Calculated properties

At the r²SCAN+rVV10 level, an N atom (in C2H6N; bonded to 2 C, and to 2 Co of the surface) of the adsorbed product of the step SiMe3* → SiMe2* + Me* (earlier: SiMe3(NMe2) dissociates at its bond to NMe2) on bare Co(0001) (coverage 1.19 per nm²) (remark: the product may have lower forms) shows a length of the shortest nitrogen–carbon bond of 1.46 Å, a longest N-C bond distance of 1.47 Å, a shortest N–Co bond length to the surface of 1.99 Å, a d_max(N–Co_surf) of 2.02 Å and a vertical distance above the highest heavy atom of the adsorbate-free surface of 1.8 Å.